DFT results

At the DFT (r2SCAN) level, an O atom (bonded to 2 Ga and 2 Zn; 3.43 Å from the defect) at interstitial H (charge -1; as a hydroxyl; nearest metals Zn at 2.4 Å, Ga at 2.4 Å, In at 2.7 Å, Zn at 2.8 Å and Zn at 2.8 Å) in In-Ga-Zn oxide (amorphous, 1:3:2 metal atomic ratio) (remark: not checked against measurements; a learned potential made the glass; metals trap two of the electrons, and in HSE06 such forms are almost never as stable as charge +1; without the cell's charged background, about 0.2 eV higher per unit of positive charge; with the core hole its sign may differ) shows an initial-state ΔBE(O 1s) vs. the O mean in the defect-free film of 0.27 eV and an O 1s binding energy shift without final-state effects, relative to the same atom in the absence of the defect of -0.14 eV. At the DFT (r2SCAN) level, an O atom (bonded to 2 In and 1 Zn; 2.93 Å from the defect) at interstitial H (charge -1; as H on metal; nearest metals Zn at 1.6 Å, In at 1.9 Å, Zn at 2.5 Å, Ga at 3.5 Å and Ga at 3.5 Å) in amorphous form of InGaZnO4 (remark: not checked against measurements; a learned potential made the glass; usually not the lowest form at this charge; without the cell's charged background, about 0.2 eV higher per unit of positive charge; with the core hole its sign may differ) shows an initial-state ΔBE(O 1s) vs. the O mean in the defect-free film of -0.48 eV and an O 1s binding energy shift without final-state effects, relative to the same atom in the absence of the defect of -0.06 eV. At the DFT (r2SCAN) level, an O atom (bonded to 3 In; 3.77 Å from the defect) at an O vacancy with one H 2.8 Å away (charge -1; as H on metal; the missing O was bonded to 4 In; the metals nearest to the vacant site are In at 1.8 Å, In at 2.1 Å, In at 2.1 Å, In at 2.6 Å and In at 3.7 Å) in amorphous form of In2O3 (remark: not checked against measurements; a learned potential made the glass; it may ionize in a larger cell; metals trap two of the electrons, and in HSE06 such forms are almost never as stable as charge +1; without the cell's charged background, about 0.2 eV higher per unit of positive charge; with the core hole its sign may differ) shows an initial-state ΔBE(O 1s) vs. the O mean in the defect-free film of -0.24 eV and an O 1s binding energy shift without final-state effects, relative to the same atom in the absence of the defect of 0.05 eV. At the DFT (r2SCAN) level, an O atom (bonded to 1 In, 1 Ga and 1 Zn; 3.44 Å from the defect) at an O vacancy with one H 4.0 Å away (charge -1; as H on metal; the missing O was bonded to 2 In and 2 Zn; the metals nearest to the vacant site are In at 1.3 Å, In at 1.7 Å, In at 2.8 Å, Zn at 3.8 Å and Ga at 3.8 Å) in In-Ga-Zn oxide (amorphous, 3:1:2 metal atomic ratio) (remark: not checked against measurements; a learned potential made the glass; metals trap two of the electrons, and in HSE06 such forms are almost never as stable as charge +1; without the cell's charged background, about 0.2 eV higher per unit of positive charge; with the core hole its sign may differ) shows an initial-state ΔBE(O 1s) vs. the O mean in the defect-free film of 0.00 eV and an O 1s binding energy shift without final-state effects, relative to the same atom in the absence of the defect of -0.23 eV. According to DFT (r2SCAN), an O atom (bonded to 3 In; to 4 In without the defect; 2.87 Å from the defect) at interstitial H (charge -1; as a hydroxyl; nearest metals In at 2.6 Å, In at 2.6 Å, In at 2.7 Å, Zn at 2.9 Å and In at 2.9 Å) in amorphous In-Zn oxide (In:Zn = 5:1) (remark: not checked against measurements; a learned potential made the glass; it may ionize in a larger cell; metals trap two of the electrons, and in HSE06 such forms are almost never as stable as charge +1; includes a lasting rearrangement of the glass; without the cell's charged background, about 0.2 eV higher per unit of positive charge; with the core hole its sign may differ) has an initial-state ΔBE(O 1s) vs. the O mean in the defect-free film of -0.07 eV and an O 1s binding energy shift without final-state effects, relative to the same atom in the absence of the defect of -0.24 eV. According to DFT (r2SCAN), an O atom (bonded to 3 In and 1 Zn; 3.17 Å from the defect) at an O vacancy holding two H (charge 0; as two H on metals; the missing O was bonded to 4 In; nearest metals In at 2.1 Å, In at 2.3 Å, In at 2.4 Å, In at 2.8 Å and Zn at 3.7 Å) in a-In-Zn-O (cation ratio In:Zn = 2:1) (remark: not checked against measurements; a learned potential made the glass; with the core hole its sign may differ) has an initial-state ΔBE(O 1s) vs. the O mean in the defect-free film of -0.38 eV and an O 1s binding energy shift without final-state effects, relative to the same atom in the absence of the defect of 0.00 eV. At the DFT (r2SCAN) level, an O atom (bonded to 1 In and 2 Zn; to 1 In and 3 Zn without the defect; 2.88 Å from the defect) at an O vacancy (charge +2; the missing O was bonded to 1 In and 3 Zn; nearest metals Zn at 2.2 Å, Zn at 2.2 Å, In at 2.6 Å, Zn at 2.6 Å and Zn at 3.5 Å) in a-In-Zn-O (cation ratio In:Zn = 1:3) (remark: not checked against measurements; a learned potential made the glass; without the cell's charged background, about 0.2 eV higher per unit of positive charge; with the core hole its sign may differ) shows an initial-state ΔBE(O 1s) vs. the O mean in the defect-free film of -0.10 eV and an O 1s binding energy shift without final-state effects, relative to the same atom in the absence of the defect of -0.07 eV. According to DFT (r2SCAN), an O atom (bonded to 2 Ga and 2 Zn; 2.90 Å from the defect) at an O vacancy holding one H (charge -1; as H on metal; the missing O was bonded to 1 Ga and 2 Zn; nearest metals Zn at 1.6 Å, Ga at 1.6 Å, Zn at 2.6 Å, Zn at 2.7 Å and Zn at 3.4 Å) in In-Ga-Zn oxide (amorphous, 2:1:1 metal atomic ratio) (remark: not checked against measurements; a learned potential made the glass; it may ionize in a larger cell; metals trap two of the electrons, and in HSE06 such forms are almost never as stable as charge +1; without the cell's charged background, about 0.2 eV higher per unit of positive charge; with the core hole its sign may differ) has an initial-state ΔBE(O 1s) vs. the O mean in the defect-free film of 0.73 eV and an O 1s binding energy shift without final-state effects, relative to the same atom in the absence of the defect of -0.23 eV. At the DFT (r2SCAN) level, an O atom (bonded to 3 In; 2.86 Å from the defect) at interstitial H (charge -1; as H on metal; nearest metals Zn at 1.9 Å, Ga at 2.0 Å, In at 2.1 Å, In at 3.1 Å and In at 3.1 Å) in In-Ga-Zn oxide (amorphous, 10:1:1 metal atomic ratio) (remark: not checked against measurements; a learned potential made the glass; usually not the lowest form at this charge; without the cell's charged background, about 0.2 eV higher per unit of positive charge; with the core hole its sign may differ) shows an initial-state ΔBE(O 1s) vs. the O mean in the defect-free film of -0.61 eV and an O 1s binding energy shift without final-state effects, relative to the same atom in the absence of the defect of -0.04 eV. At the DFT (r2SCAN) level, an O atom (bonded to 1 In and 3 Zn; 3.14 Å from the defect) at an O vacancy holding two H (charge +2; as one H on metal and a hydroxyl; the missing O was bonded to 1 In and 3 Zn; nearest metals Zn at 1.7 Å, In at 1.9 Å, Zn at 2.2 Å, Zn at 2.7 Å and In at 3.3 Å) in a-In-Zn-O (cation ratio In:Zn = 1:2) (remark: not checked against measurements; a learned potential made the glass; without the cell's charged background, about 0.2 eV higher per unit of positive charge; with the core hole its sign may differ) shows an initial-state ΔBE(O 1s) vs. the O mean in the defect-free film of 0.22 eV and an O 1s binding energy shift without final-state effects, relative to the same atom in the absence of the defect of 0.13 eV. According to DFT (r2SCAN), an O atom (bonded to 3 In and 1 Ga; 3.93 Å from the defect) at an O vacancy (charge 0; the missing O was bonded to 4 In; nearest metals In at 1.7 Å, In at 1.9 Å, In at 2.3 Å, In at 2.4 Å and Ga at 3.5 Å) in amorphous In-Ga oxide (In:Ga = 2:1) (remark: not checked against measurements; a learned potential made the glass; it may ionize in a larger cell; with the core hole its sign may differ) has an initial-state ΔBE(O 1s) vs. the O mean in the defect-free film of 0.24 eV and an O 1s binding energy shift without final-state effects, relative to the same atom in the absence of the defect of -0.24 eV. At the DFT (r2SCAN) level, an O atom (bonded to 1 Ga and 3 Zn; 3.95 Å from the defect) at interstitial H (charge +1; as a hydroxyl; nearest metals Zn at 2.3 Å, Zn at 2.4 Å, Ga at 2.6 Å, Zn at 2.7 Å and Zn at 3.1 Å) in amorphous Ga-Zn oxide (Ga:Zn = 1:2) (remark: not checked against measurements; a learned potential made the glass; includes a lasting rearrangement of the glass; without the cell's charged background, about 0.2 eV higher per unit of positive charge; with the core hole its sign may differ) shows an initial-state ΔBE(O 1s) vs. the O mean in the defect-free film of 0.11 eV and an O 1s binding energy shift without final-state effects, relative to the same atom in the absence of the defect of 0.14 eV. At the DFT (r2SCAN) level, an O atom (neighbours Ga at 1.85 Å (which has 4 O), Ga at 1.88 Å (5 O), Ga at 2.01 Å (5 O)) in amorphous form of Ga2O3 (pristine, quenched model 8) (remark: not checked against measurements; a learned potential made the glass) shows an initial-state ΔBE(O 1s) vs. the O mean in the defect-free film of -0.08 eV. According to DFT (r2SCAN), an O atom (bonded to 2 Ga and 1 Zn; to 3 Ga and 1 Zn without the defect; 2.70 Å from the defect) at an O vacancy (charge +2; the missing O was bonded to 2 Ga and 1 Zn; nearest metals Zn at 2.0 Å, Ga at 2.4 Å, Ga at 3.0 Å, Zn at 3.5 Å and In at 3.6 Å) in In-Ga-Zn oxide (amorphous, 1:4:1 metal atomic ratio) (remark: not checked against measurements; a learned potential made the glass; without the cell's charged background, about 0.2 eV higher per unit of positive charge; with the core hole its sign may differ) has an initial-state ΔBE(O 1s) vs. the O mean in the defect-free film of -0.34 eV and an O 1s binding energy shift without final-state effects, relative to the same atom in the absence of the defect of -0.21 eV. According to DFT (r2SCAN), an O atom (bonded to 1 In, 1 Ga and 2 Zn; 3.09 Å from the defect) at an O vacancy (charge 0; the missing O was bonded to 2 In and 2 Zn; nearest metals Zn at 1.6 Å, In at 1.9 Å, In at 2.4 Å, Zn at 2.6 Å and Ga at 3.3 Å) in amorphous In-Ga-Zn oxide (In:Ga:Zn = 1:1:2) (remark: not checked against measurements; a learned potential made the glass; with the core hole its sign may differ) has an initial-state ΔBE(O 1s) vs. the O mean in the defect-free film of 0.45 eV and an O 1s binding energy shift without final-state effects, relative to the same atom in the absence of the defect of 0.15 eV. According to DFT (r2SCAN), an O atom (bonded to 3 Ga; 3.24 Å from the defect) at an O vacancy holding one H (charge -1; as H on metal; the missing O was bonded to 3 Ga; nearest metals Ga at 1.9 Å, Ga at 2.1 Å, Ga at 2.4 Å, Ga at 2.7 Å and Ga at 3.4 Å) in a-In-Ga-O (cation ratio In:Ga = 1:2) (remark: not checked against measurements; a learned potential made the glass; it may ionize in a larger cell; metals trap two of the electrons, and in HSE06 such forms are almost never as stable as charge +1; without the cell's charged background, about 0.2 eV higher per unit of positive charge; with the core hole its sign may differ) has an initial-state ΔBE(O 1s) vs. the O mean in the defect-free film of 0.11 eV and an O 1s binding energy shift without final-state effects, relative to the same atom in the absence of the defect of 0.07 eV.